DFT results

DFT (r2SCAN) predicts that an In atom (with a share of the trapped electrons; neighbours O at 2.14, 2.17, 2.24 and 2.24 Å; nearest metal In at 3.09 Å; 1.69 Å from the defect) at an O vacancy (charge 0; the missing O was bonded to 4 In; nearest metals In at 1.7 Å, In at 2.0 Å, In at 2.3 Å, In at 2.7 Å and In at 3.4 Å) in glassy In₂O₃ (remark: not checked against measurements; a learned potential made the glass; with the core hole its sign may differ) has an initial-state contribution to the In 1s binding energy shift from the average over In atoms in the defect-free film of 0.50 eV and an initial-state indium 1s core-electron binding energy minus that of the same atom without the defect of 0.25 eV.
DFT (r2SCAN) predicts that an In atom (bonded to 6 O; to 7 O without the defect; 2.42 Å from the defect) at an O vacancy (charge 0; the missing O was bonded to 4 In; nearest metals In at 1.8 Å, In at 2.0 Å, In at 2.4 Å, In at 2.6 Å and In at 3.3 Å) in amorphous InGaO_x (In/Ga = 3/1) (remark: not checked against measurements; a learned potential made the glass; it may ionize in a larger cell; with the core hole its sign may differ) has an initial-state contribution to the In 1s binding energy shift from the average over In atoms in the defect-free film of 0.01 eV and an initial-state indium 1s core-electron binding energy minus that of the same atom without the defect of 0.16 eV.
DFT (r2SCAN) predicts that an In atom (bonded to 5 O; 3.26 Å from the defect) at an O vacancy (charge 0; the missing O was bonded to 1 In and 3 Zn; nearest metals Zn at 1.6 Å, In at 1.6 Å, Zn at 2.2 Å, Zn at 2.8 Å and In at 3.3 Å) in amorphous InZnO_x (In/Zn = 1/2) (remark: not checked against measurements; a learned potential made the glass; it may ionize in a larger cell; with the core hole its sign may differ) has an initial-state contribution to the In 1s binding energy shift from the average over In atoms in the defect-free film of 0.19 eV and an initial-state indium 1s core-electron binding energy minus that of the same atom without the defect of 0.04 eV.
DFT (r2SCAN) gives an In atom (bonded to 4 O; 2.52 Å from the defect) at two interstitial H from a split H2 (charge 0; as one H on metal and a hydroxyl; the metals nearest to either H are Zn at 1.9 Å, In at 1.9 Å, Ga at 2.4 Å, In at 2.5 Å and Zn at 3.2 Å) in low-density amorphous InGaZnO₄ (4.75 g/cm³) (remark: not checked against measurements; a learned potential made the glass; with the core hole its sign may differ) an initial-state contribution to the In 1s binding energy shift from the average over In atoms in the defect-free film of 0.77 eV and an initial-state indium 1s core-electron binding energy minus that of the same atom without the defect of 1.08 eV.
DFT (r2SCAN) predicts that an In atom (neighbours O at 2.06, 2.11, 2.13, 2.15 and 2.22 Å; nearest metal Ga at 2.99 Å) in amorphous In-Ga oxide (In:Ga = 1:2) (defect-free, quenched sample 5) (remark: not checked against measurements; a learned potential made the glass) has an initial-state contribution to the In 1s binding energy shift from the average over In atoms in the defect-free film of 0.22 eV.
DFT (r2SCAN) predicts that an In atom (bonded to 6 O; to 5 O without the defect; 3.97 Å from the defect) at an O vacancy (charge 0; the missing O was bonded to 1 In and 2 Ga; nearest metals Ga at 1.5 Å, Ga at 1.7 Å, In at 2.7 Å, Ga at 3.3 Å and Zn at 3.6 Å) in amorphous InGaZnO_x (In/Ga/Zn molar ratio 3/2/1) (remark: not checked against measurements; a learned potential made the glass; with the core hole its sign may differ) has an initial-state contribution to the In 1s binding energy shift from the average over In atoms in the defect-free film of -0.21 eV and an initial-state indium 1s core-electron binding energy minus that of the same atom without the defect of -0.09 eV.
DFT (r2SCAN) predicts that an In atom (bonded to 6 O; 2.81 Å from the defect) at interstitial H (charge -1; as a hydroxyl; nearest metals Ga at 2.3 Å, Zn at 2.5 Å, In at 2.6 Å, In at 2.8 Å and Zn at 2.8 Å) in amorphous In-Ga-Zn oxide (In:Ga:Zn = 3:1:2) (remark: not checked against measurements; a learned potential made the glass; it may ionize in a larger cell; metals trap two of the electrons, and in HSE06 such forms are almost never as stable as charge +1; without the cell's charged background, about 0.2 eV higher per unit of positive charge; with the core hole its sign may differ) has an initial-state contribution to the In 1s binding energy shift from the average over In atoms in the defect-free film of 0.08 eV and an initial-state indium 1s core-electron binding energy minus that of the same atom without the defect of 0.14 eV.
DFT (r2SCAN) gives an In atom (bonded to 6 O; 2.75 Å from the defect) (the lower in shift of 2 such) at interstitial H (charge -1; as a hydroxyl; nearest metals In at 2.4 Å, In at 2.7 Å, In at 2.7 Å, In at 2.8 Å and Zn at 2.8 Å) in amorphous InZnO_x (In/Zn = 2/1) (remark: not checked against measurements; a learned potential made the glass; the structure isn't a minimum in HSE06; it may ionize in a larger cell; metals trap two of the electrons, and in HSE06 such forms are almost never as stable as charge +1; without the cell's charged background, about 0.2 eV higher per unit of positive charge; with the core hole its sign may differ) an initial-state contribution to the In 1s binding energy shift from the average over In atoms in the defect-free film of -0.24 eV and an initial-state indium 1s core-electron binding energy minus that of the same atom without the defect of -0.08 eV.